DFT results

At the r2SCAN+D3(BJ)-ATM level, ZrSnO4(100) surface in I-4m2, #119 (9.9 Å thick layer) shows an electron affinity of 3.73 eV. According to r²SCAN, VPt5Ni6 in Immm, #71 has a θD^el of 351.6 K. According to GGA-PBEsol, V4CoNi4 in I4/mmm, #139 has a calculated bandgap of 0.00 eV. According to PET-OMat-S (machine-learned potential), Ti2NbCu12 in I4/m, #87 has a compression modulus of 139 GPa. According to r²SCAN, tetratantalum hafnium pentacarbide (HfTa4C5) in I4/mmm, #139 has a calculated bandgap of 0.00 eV. In experiments on undoped In2Ge2O7 (C2/m), the band gap is 4.43 eV. At the PBE0 level, the point defect Li_Ge in cubic indium digermanate (1 out of 8) (remark: doubtful: the cell isn't fully relaxed) shows a calculated widest gap in the density of states around EF of 0.999 eV, a calculated energy of the lowest unoccupied state relative to the highest occupied state of 0.000 eV, a total spin moment ms of the cell of 3 Bohr magnetons and a largest local magnetic moment (spin contribution) of 0.506 Bohr magnetons. According to GGA-PBEsol, a (001) film of NiCu (about 12 Å thick) has a lattice parameter along the a axis of 3.520 Å, an average nearest-neighbor distance of 2.445 Å and a vertical height h between the lowest and highest atoms of 10.46 Å. According to EAM (force field), Mg2Pd5Al in Pbam (remark: doubtful: it relaxed to a cell whose proportions differ from the given one's by over 8%) has a G_VRH of 30.65 GPa, an E_Hill of 84.92 GPa, a Hill-averaged Poisson ratio of 0.385, a longitudinal sound velocity vl (polycrystalline) of 4.609 km/s, a polycrystalline transverse sound velocity of 1.990 km/s and a θD^el of 264.0 K. According to BEEF-vdW, the point defect Sn_Hf (site 1 of 2) in HfZrTiN3 in P-6m2, #187 (1 out of 8) has a DOS near EF (about ±0.4 eV) of 0.333 states/eV per atom. According to HSE, the point defect Al_Mg^0 in a sheet of Mg2Al2S2Se3 (36-atom host supercell) has a calculated widest gap in the density of states around EF of 2.143 eV and a calculated energy of the lowest unoccupied state relative to the highest occupied state of 0.000 eV. According to rVV10, the point defect V_S^0 (site 2 of 3) in Hf2S3Se in P21/m, #11 (24-atom host supercell) (remark: doubtful) has a calculated widest gap in the density of states around EF of 0.365 eV. At the r2SCAN+rVV10 level, Ag substituting for Pd in Ti2Pd2Ni2InAl in P-4m2 (1 in 8) shows a substitution energy of 1.48 eV. According to r²SCAN, BaSrAg2Sb2Se6 in Pm, #6 (remark: doubtful) has a relative permittivity εr (electronic contribution, averaged over directions) of 9.475 and an isotropically averaged refractive index n(λ → ∞) of 3.078. According to MACE-MPA-0 (machine-learned potential), the point defect La_Pd^0 in LaPd2O4 in I41/a, #88 (28-site supercell, all Δμ = 0 relative to the elemental phases) has an energy of formation of -6.10 eV. At the HSE level, Be2HgZnS4(010) surface in Cm, #8 (5.5 Å thick layer) shows a calculated Eg^dir of 3.172 eV. At the r²SCAN level, Pd substituting for Co (site 1 of 5) in IrCo9 in P-6m2 (3.7% Pd) shows a DOS near EF (about ±0.4 eV) of 0.833 states/eV per atom, a spin polarization near the Fermi level of -61.61 %, a total spin moment ms of the cell of 48.73 Bohr magnetons and a largest local magnetic moment (spin contribution) of 2.056 Bohr magnetons.